DFT results

crystal & symmetry & case & method & remark & result \\
\hline
(100)-oriented cubic GeV$_2$O$_7$ surface & #205 & - & r²SCAN & - & specific surface energy 0.4 J m⁻² \\
cubic intermetallic WMo$_3$ & #225 & - & Meep, on r2SCAN & - & dense L/S contrast of the mask 90.0 %; two-pitch best-focus delta of the mask 13.3 nm \\
Ba4Zr3O10 & I4/mmm & - & r²SCAN & - & enthalpy of formation -3.5 eV/atom \\
ThAuSi & P-6m2 & - & r2SCAN, for the best-conducting or the mean polarisation & above a zero of ε1 at 0.66 eV that is too damped to count & lowest plasmon energy for the electric field along the most conductive direction or averaged over directions 15.00 eV \\
RbAg2AsO4 & I-42m & - & r²SCAN & - & computed electronic band gap 0.9 eV \\
Zr4BN2 & C2/m & - & r2SCAN with the coupling to phonons & - & electronic heat capacity coefficient γ$_{el}$ (r2SCAN functional) 8.06 mJ/(mol K²) \\
rhombohedral intermetallic Fe$_3$Ga$_2$ & #166 & - & r²SCAN & - & density 7.44 g/cm³; energy relative to competing phases 64 meV atom⁻¹; cohesive energy 3.99 eV/atom; total DOS at the Fermi energy 0.48 per eV per atom \\
Cu2Nb2O7 & C2/c & - & r2SCAN+U & - & enthalpy of formation -2.1 eV/atom \\
tetragonal intermetallic TaNi$_5$Zn$_2$ & #139 & - & the Boltzmann equation for a metal (r2SCAN, scaled by Ziman's formula, with PBEsol's spin-orbit correction) & - & r2SCAN Ziman electron-phonon resistivity at 77 K, SOC-corrected where applicable 3.03 μΩ-cm \\
trigonal GaGeO$_3$ & #162 & temperature: 300, mass of: O, mass: 86.0 & Boltzmann equation in r2SCAN, with O's mass set to 86 & - & directionally averaged κ$_L$ at 300 K from the r2SCAN phonon BTE with one element's mass altered 15.10 W m⁻¹ K⁻¹; lattice thermal conductivity along the most conductive direction at 300 K (BTE, r2SCAN, atomic mass of one element changed) 17.09 W m⁻¹ K⁻¹; smallest principal component of the lattice thermal conductivity tensor at 300 K from the Boltzmann transport equation with r²SCAN and a modified mass for one element 11.11 W m⁻¹ K⁻¹; κ$_{lat}$ anisotropy ratio (max/min) at 300 K from the r2SCAN phonon BTE with mass substitution on a single element 1.54; orientationally averaged lattice thermal conductivity κ$_l$ at 300 K with monoisotopic elements and mass substitution on one species (Peierls–Boltzmann equation, r2SCAN) 15.23 W m⁻¹ K⁻¹; r²SCAN BTE mode-averaged phonon linewidth normalized by frequency at 300 K with mass substitution on one element 0.96 % \\
triclinic copper indium selenide (CuIn$_3$Se$_5$) & #1 & (101) slab & r²SCAN & - & specific surface energy 0.4 J m⁻² \\
orthorhombic lanthanum aluminum telluride (La$_2$AlTe) & #63 & - & r2SCAN+rVV10 & - & enthalpy of formation -1.1 eV/atom \\